| Formula | Symmetry | Case | Method | Remark | Quadrupole coupling eQVzz/h of ¹¹B [MHz] | Net spin on the atom (in its Voronoi cell) [electrons] | Net s spin on the atom (in its PAW sphere) [electrons] | Net p spin on the atom (in its PAW sphere) [electrons] |
|---|---|---|---|---|---|---|---|---|
| BN | F-43m | O on N's site next to a vacancy of N, charge +1, spin 1/2, about Cs symmetry, nucleus: B with 4 N at 1.54 to 1.57 Å, 3.92 Å from the atom with the most spin, mean of 2 alike | DFT-HSE06 | this charge is never the stable one | -0.06 | 0.009 | 0.001 | 0.006 |